| Formula | System | Functional | Remark | Shortest edge of the pseudocubic cell [Å] | Middle edge of the pseudocubic cell [Å] | Longest edge of the pseudocubic cell [Å] |
|---|---|---|---|---|---|---|
| antipolar orthorhombic (Pbca) ZrO2 with La on 12.5% of the cation sites and compensating vacancies on 3.12% of the O sites, with the dopants filling adjacent cation planes in turn, normal to the polar phase's b axis | stress-free, Zr28La4O62 cell | r²SCAN+rVV10 | not checked against measurements | 5.121 | 5.164 | 5.296 |
| Sc-substituted Pbca Hf₀.₅Zr₀.₅O₂ (antipolar orthorhombic), Sc/(all cations) = 18.8%, compensating O vacancy site fraction = 4.69% | stress-free, one quasi-random Hf13Zr13Sc6O61 cell | r²SCAN+rVV10 | not checked against measurements | 5.047 | 5.084 | 5.161 |
| m-phase ZrO₂ (P21/c) containing gallium at 12.5% and niobium at 12.5% of all cations | stress-free, one quasi-random Zr24Ga4Nb4O64 cell | HSE | not checked against measurements | 5.093 | 5.104 | 5.333 |
| monoclinic (P21/c) HfO2 with Al on 6.25% of the cation sites and F on 3.12% of the anion sites | stress-free, one quasi-random Hf30Al2O62F2 cell | HSE | not checked against measurements | 5.115 | 5.132 | 5.313 |
| HfO₂ (monoclinic, P21/c) | clamped to the polar phase's (101) plane at -1% biaxial strain, in its own lowest orientation | GGA-PBEsol | not checked against measurements; the monoclinic phase is strongly distorted | 4.968 | 5.158 | 5.483 |
| lanthanum and tantalum co-doped tetragonal-phase HfO₂ (P42/nmc), at 6.25% and 6.25% of cation sites, respectively | clamped to the polar phase's (001) plane at 0% biaxial strain, in its own lowest orientation, one quasi-random Hf28La2Ta2O64 cell | r²SCAN+rVV10 | not checked against measurements; the tetragonal cell is distorted, and is tetragonal only on average | 5.058 | 5.106 | 5.255 |
| calcium and tantalum co-doped tetragonal-phase ZrO₂ (P42/nmc), at 3.12% and 6.25% of cation sites, respectively | stress-free, one quasi-random Zr29Ta2CaO64 cell | r²SCAN | not checked against measurements | 5.090 | 5.098 | 5.230 |
| monoclinic (P21/c) HfO2 with Be on 3.12% of the cation sites and compensating vacancies on 1.56% of the O sites | clamped to the polar phase's (111) plane at +2% biaxial strain, in its own lowest orientation, one quasi-random Hf31BeO63 cell | r²SCAN | not checked against measurements | 4.936 | 5.122 | 5.311 |